Bi2MnZr3Hf3 (P-62m) / r²SCAN / average atomic basin volume of hafnium from Bader analysis 20.2 Å^3 / average atomic basin volume of zirconium from Bader analysis 17.8 Å^3 / average atomic basin volume of manganese from Bader analysis 21.8 Å^3 / average atomic basin volume of bismuth from Bader analysis 32.0 Å^3
PdAcKO3 (C2/m) / r²SCAN / average atomic basin volume of potassium from Bader analysis 19.0 Å^3 / average atomic basin volume of palladium from Bader analysis 17.8 Å^3 / average atomic basin volume of actinium from Bader analysis 21.4 Å^3 / average atomic basin volume of oxygen from Bader analysis 14.3 Å^3